We ran HSE06 ΔSCF on r2SCAN+rVV10 geometries on an N atom (in C8H25HfN4; bonded to 2 C and Hf; one of 3 alike) of reacted Hf(NMe2)4 (turned into C8H25HfN4 (with H from the slab, on N and O)) on aminated monoclinic HfO2(001) with 3.8 × 10¹⁴ cm⁻² bridging NH2 and 3.8 × 10¹⁴ cm⁻² bridging OH (adsorbate coverage of 0.95 per nm²) (remark: its lab check passed, but had no case like this; the surface is metastable, as it has a lower form; other products may be lower) and found that its N 1s binding energy (referenced to the vacuum level of the adsorbate-free surface, calibrated to one measured line) is 402.10 eV.

We ran r2SCAN ΔSCF on r2SCAN+rVV10 geometries on an N atom (in C7H12HfNO; bonded to 2 C and Hf, and to La of the surface) of the adsorbed product of the step O-Hf(C5H5)(NMe2)2* + H2O → O-Hf(C5H5)(NMe2)(OH)* + HNMe2 (earlier: HfCp(NMe2)3 binds at O-H and loses NMe2 as HNMe2) on hydroxylated hexagonal La2O3(0001), with 10.0 OH per nm² (coverage 0.83 per nm²) (remark: its lab check passed, but had no case like this; one of several forms of this termination; the surface is metastable, as it has a lower form; the product may have lower forms; a little less sure, as it converged slowly) and found that its N 1s binding energy (referenced to the vacuum level of the adsorbate-free surface, calibrated to one measured line) is 401.25 eV.

When an N atom (in C9H17N2Zr; bonded to 2 C and Zr, and to Ge of the surface) of the adsorbed product of the step ZrCp(NMe2)3 → Zr(C5H5)(NMe2)2* + NMe2* on bare Ge(100) in the p(2×2) buckled-dimer reconstruction (adsorbate coverage of 0.78 per nm²) is calculated with PBEsol ΔSCF on r2SCAN+rVV10 geometries (remark: its lab check passed, but had no case like this; the product may have lower forms), the N 1s binding energy (referenced to the vacuum level of the adsorbate-free surface, calibrated to one measured line) is 403.83 eV.

We ran HSE06 ΔSCF on r2SCAN+rVV10 geometries on a surface N atom (bonded to 2 H and 2 Si; donating 2 H bonds to O; 1.3 Å below the adsorbate-free surface's top heavy atom) beside intact adsorbed Si2Cl6 on β-Si3N4(0001) surface with 6.0 OH and 6.0 NH groups per nm² (adsorbate coverage of 0.67 per nm²) (remark: its lab check passed, but had no case like this; the surface is metastable, as it has a lower form; partly dissociated, with a bond stretched by over 18%; a bond of the surface opens) and found that its N 1s binding energy (referenced to the vacuum level of the adsorbate-free surface, calibrated to one measured line) is 405.95 eV and its ΔE_B(N 1s) relative to the substrate line is 3.04 eV.

We ran PBEsol ΔSCF on r2SCAN+rVV10 geometries on an N atom (bonded to 2 C and Zr, and to Zr of the surface; one of 2 alike) of intact adsorbed Zr(NEtMe)4 on bare monoclinic ZrO2(-111) (coverage 0.75 per nm²) (remark: its lab check passed, but had no case like this) and found that its N 1s binding energy (referenced to the vacuum level of the adsorbate-free surface, calibrated to one measured line) is 402.68 eV.

When an N atom (in C16H41HfN4; bonded to 2 C and Hf; one of 3 alike) of reacted Hf(NEt2)4 (turned into C16H41HfN4 (with H from the slab, on O)) on silicon (100) surface (2×1) whose dimers each carry one hydrogen atom and one OH group, with all the groups on the same side of the row (adsorbate coverage of 0.42 per nm²) is calculated with PBEsol ΔSCF on r2SCAN+rVV10 geometries (remark: its lab check passed, but had no case like this; the surface is metastable, as it has a lower form; other products may be lower), the N 1s binding energy (referenced to the vacuum level of the adsorbate-free surface, calibrated to one measured line) is 402.22 eV.

When a surface N atom (bonded to 2 H and Al, and to Al of the adsorbate; donating 2 H bonds to N; level with the adsorbate-free surface's top heavy atom; one of 2 alike) beside the adsorbed product of the step N-AlMe(OiPr)* + N2H4 → N-Al(OiPr)(NHNH2)* + CH4 (earlier: AlMe2(OiPr) monomer binds at N-H and loses Me as CH4) on AlN(10-10) with coadsorbed NH2 and H, one on each first-layer Al and N atom, respectively (adsorbate coverage of 1.08 per nm²) is calculated with PBEsol ΔSCF on r2SCAN+rVV10 geometries (remark: its lab check passed, but had no case like this; the product may have lower forms), the N 1s binding energy (referenced to the vacuum level of the adsorbate-free surface, calibrated to one measured line) is 402.23 eV and the ΔE_B(N 1s) relative to the substrate line is 1.28 eV.

We ran PBEsol ΔSCF on r2SCAN+rVV10 geometries on a surface N atom (bonded to H and Ga, and to Hf of the adsorbate; level with the adsorbate-free surface's top heavy atom) beside the adsorbed product of the step N-H* + Hf(NMe2)4 → N-Hf(NMe2)3* + HNMe2 on GaN(10-10) with coadsorbed NH2 and H, one on each first-layer Ga and N atom, respectively (adsorbate coverage of 1.01 per nm²) (remark: its lab check passed, but had no case like this; the product may have lower forms) and found that its N 1s binding energy (referenced to the vacuum level of the adsorbate-free surface, calibrated to one measured line) is 400.49 eV and its ΔE_B(N 1s) relative to the substrate line is -0.75 eV.

When an N atom (in NH2; bonded to 2 H, and to 2 Ni of the surface) of the adsorbed product of the step NH3 → NH2* + H* (NH3 dissociates at a bond to H) on bare Ni(111) (coverage 1.20 per nm²) is calculated with r2SCAN ΔSCF on r2SCAN+rVV10 geometries (remark: the product may have lower forms), the N 1s BE (vs. E_F, one-point calibration to experiment) is 397.73 eV.